Calculated properties

Within r2SCAN, MgRh₆Pt in C2/m, no. 12 (at p = 2.5 GPa) is found to have a volume of 14 Å³/atom.